First-principles data

Within PBE+D3(BJ), a neutral vacant rubidium site (next to 4 F and 2 H) in Rb3KH2F2 (I4/mmm) (32-atom supercell, referenced to the pure elements) (remark: doubtful: it includes the strain energy of another functional's geometry) is found to have a defect formation energy of 3.45 eV.
Within MACE-MPA-0 (machine-learned potential), a neutral Co-on-Lu antisite in LuCoMnSi2 (I-4m2) (25-atom cell, from the pure elements) is found to have a defect formation energy of 3.90 eV.
Within SevenNet-0 (machine-learned potential), a neutral manganese-on-zinc antisite in MnZn (Pm-3m) (Mn-rich limit, 32-atom supercell) is found to have a defect formation energy of 0.59 eV.
Within MACE-MPA-0 (machine-learned potential), a neutral O vacancy (site 2 of 4) in PbTi4P6O24 (R-3) (35-atom cell, from the pure elements) is found to have a defect formation energy of 4.56 eV.
A neutral O interstitial in rhombohedral Sb (R-3m) (32-atom cell, from the pure elements) was studied in SevenNet-0 (machine-learned potential), where its defect formation energy equals -0.64 eV.
A neutral tantalum-on-silicon antisite (next to 3 Mo, 5 Si and 2 Ta) in TaWMoSi6 (Cm) (27-atom supercell, referenced to the pure elements) was studied in DFT (r2SCAN), where its defect formation energy equals 2.04 eV.
Within SCAN, a neutral vacant phosphorus site in AlB2N2P (Cm) (36-atom supercell, referenced to the pure elements) (remark: doubtful: it includes the strain energy of another functional's geometry) is found to have a defect formation energy of 3.33 eV.
A neutral Ge-on-Si antisite (site 1 of 2) in Si2GeN4 (P21/m) (28-atom cell, from the pure elements) was studied in DFT (r2SCAN), where its defect formation energy equals 2.74 eV.
A neutral Ga interstitial in wurtzite GaN (P63mc) (36-atom cell, Ga-rich) was studied in DFT (PBE) (remark: doubtful: it includes the strain energy of another functional's geometry), where its defect formation energy equals 9.59 eV.
A neutral vacant nitrogen site in wurtzite boron nitride (N-rich limit, 36-atom supercell) was studied in DFT (PBEsol), where its defect formation energy equals 7.99 eV.
A neutral lithium interstitial in Li2IrReO6 (R3) (40-atom supercell, referenced to the pure elements) was studied in SevenNet-l3i5 (machine-learned potential), where its defect formation energy equals -1.76 eV.
Within DFT (r2SCAN), a neutral carbon-on-silicon antisite (next to 1 C) in Si2CGe (R3m) (28-atom supercell, referenced to the pure elements) is found to have a defect formation energy of 0.04 eV.
A neutral vacant oxygen site (next to 2 Ge and 1 Ti) in HfTiGe2O8 (Immm) (36-atom supercell, referenced to the pure elements) was studied in MACE-MPA-0 (machine-learned potential), where its defect formation energy equals 3.75 eV.
Within MACE-MPA-0 (machine-learned potential), a neutral vacant zinc site in Zn4SnSiO8 (I-4) (28-atom supercell, referenced to the pure elements) is found to have a defect formation energy of 5.39 eV.
Within DFT (PBEsol), a neutral vacant iodine site in Ba2SbI (P3m1) (36-atom supercell, referenced to the pure elements) is found to have a defect formation energy of 3.65 eV.
A neutral selenium interstitial in t-selenium (27-atom supercell, referenced to the pure elements) was studied in PET-OMat-S+D3(BJ) (machine-learned potential), where its defect formation energy equals 1.56 eV.